DFT results

LDA gives triclinic Br3ClI4Zr4 (P1, #1) (remark: doubtful: the gap is so narrow that the bands may be inverted) a mean electron mass of 0.54 electron masses. PBEsol gives Ti substituting for Cr in K2LiCrF6 (Fm-3m) (1 in 4) a substitution energy of -2.34 eV. r²SCAN predicts that a (100) slab of orthorhombic Cu2GaY2 (Cmmm, #65) (8.1 Å thick film) has a surface energy of 1.41 J/m². SevenNet-l3i5 (machine-learned potential) predicts that a Si dopant on a P site (SiP) (next to 2 Al and 2 B) in orthorhombic Al3AsBP3 (Pmm2, #25) (1/12 substitution) has a substitution energy of 1.06 eV. HSE06 predicts that pyrochlore Lu2O7Zr2 (Fd-3m, #227) has a computed band gap of 3.89 eV. r²SCAN predicts that cubic Be4Ge3Li8Sn (P-43m, #215) has an energy of formation of -0.24 eV per atom. PBEsol predicts that monoclinic Al2S6Y3 (C2/m, #12) has a density of states within about 0.4 eV of the Fermi level of 0.471 states/eV per atom and an energy of mixing from Al5S6 and Y5S6 in the C2/m structure of 110.3 meV/atom. PBEsol gives monoclinic Ag2Al3Ca2Ga3 (C2, #5) a volume of 19.7 Å³ per atom. PBEsol gives a (110) slab of tetragonal Fe5Pd2Pt3 (P4/mmm, #123) (7.6 Å thick film) a mean distance to the nearest neighbour of 2.586 Å, a distance between the film's outermost nuclei of 5.730 Å and a shortest distance between two atoms of 2.554 Å. r²SCAN predicts that a Cd dopant on an Al site (CdAl) in tetragonal Al2CuLiSe4 (I-42m, #121) (1/8 substitution) has a lattice constant a of 5.551 Å, a lattice constant c of 11.69 Å, a mean distance from the doped site to its 4 nearest neighbours of 2.613 Å and a change in volume per atom of 1.888 %. r²SCAN predicts that a neutral vacant O site (VO) in fluorite uranous oxide (supercell of 24 atoms) has a net spin moment of the cell of 16.43 μB and a largest spin moment on one atom of 2.100 μB. vdW-DF-cx gives a (110) slab of orthorhombic Cu3InO2 (Cmce, #64) (6.9 Å thick film) an ionization potential of 4.65 eV. HSE06 predicts that a (110) slab of monoclinic AgBaInP2 (C2/m, #12) (8.1 Å thick film) has a computed smallest direct gap of 1.484 eV. SG4 gives a (001) slab of monoclinic BrLiO2Po (P2_1/m, #11) (7.2 Å thick film) an ionization potential of 5.68 eV. optB88-vdW predicts that a Pb dopant on an In site (PbIn) in orthorhombic In2PPt8 (Cmmm, #65) (1/6 substitution) has a density of states within about 0.4 eV of the Fermi level of 0.423 states/eV per atom. HSE06 predicts that hexagonal AsNa3PSbSr3 (P-6, #174) has a hole mass (harmonic mean over directions) of 0.366 m_e and an energy of mixing from Na3Sr3P2Sb and Na3Sr3As2Sb in the P-62m structure of 0.776 meV/atom.